{"formula": "B4C", "sg": "Cm", "case": "point defect Sb_C, on the 2a site with 6 B neighbours at a mean 1.74 Å", "xc": "r2SCAN meta-GGA", "d_NN(Sb–B) at q = +1 [Å]": 1.93, "Sb dopant offset from the lattice site at q = +1 [Å]": 0.30, "d_NN(Sb–B) at q = -1 [Å]": 1.97, "Sb dopant offset from the lattice site at q = -1 [Å]": 0.39}
{"formula": "cubic BP", "case": "point defect Sb_P", "xc": "DD-RSH-CAM", "d_NN(Sb–B) at q = 0 [Å]": 2.13, "Sb dopant offset from the lattice site at q = 0 [Å]": 0.01}